DFT results

According to r2SCAN on r2SCAN+rVV10 geometries, a C atom (in C3H7AlO; bonded to H, O and 2 C) of the adsorbed product of the step O-H* + O-AlMe(OiPr)* → (O)2Al(OiPr)* + CH4 (earlier: AlMe2(OiPr) monomer binds at O-H and loses Me as CH4) on amorphous Ta₂O₅ with a surface OH density of 4.7 nm⁻² (adsorbate coverage of 0.79 per nm²) (remark: one small patch, and a learned potential made the glass; the surface is metastable, as it has a lower form; the product may have lower forms) has a Bader charge on C in the ground state of 0.58 e, a q_Bader(C) with the core hole (hole charge included) of -0.51 e and a Bader electrons gained by the adsorbate upon core-hole creation (overestimates the charge transfer) of 0.09.
At the r2SCAN on r2SCAN+rVV10 geometries level, the reaction La-O + NH3 → La-NH2 + H-O of one molecule with one La-O bond in La₂Hf₂O₇ in the amorphous state (at a representative 2.55 Å La–O bond, with the attacked La coordinated by 8 O, and the leaving O by 1 Hf and 3 La at 90°, 102° and 103° to that bond) (remark: barely checked against measurements; a learned potential made the glass; other bonds change too; probably about 0.2 eV too low, to judge by coupled cluster on molecules; the search is unsure in glasses with a metal; the energy may include a settling of the glass; a higher saddle may lie on the way) shows a ΔE‡ (relative to the separated gas molecule and glass) of 1.99 eV.
At the DFT-r2SCAN level, tellurium impurity at the CSL Σ3 (111)[11̄0] symmetric tilt boundary in face-centred cubic copper (1 solute atom per 0.66 nm²) (remark: not checked against measurements) shows a solute energy at the most stable free-surface site on either side of the fracture, relative to substitutional solution in bulk Cu (negative = segregates) of -2.78 eV.
At the r2SCAN ΔSCF on r2SCAN+rVV10 geometries level, a C atom (in C2H5; bonded to 3 H and C, and to Ta of the surface) of reacted GaEt3 (split into C2H5Ga (on Ta), C2H5 (on Ta), C2H4 (on Ta) and H (on Ta)) on clean (110) surface of tantalum (adsorbate coverage of 0.81 per nm²) (remark: not checked against measurements; other products may be lower) shows a C 1s core-level shift vs. C bonded to 3 H and C in gaseous TEGa (adsorbate-free surface work function added) of -0.21 eV, an initial-state part of the C 1s shift (relative to C bonded to 3 H and C in gaseous GaEt3, after adding the adsorbate-free surface's work function) of 2.64 eV and a final-state (screening) part of the C 1s shift (relative to C bonded to 3 H and C in gaseous GaEt3, after adding the adsorbate-free surface's work function) of -2.85 eV.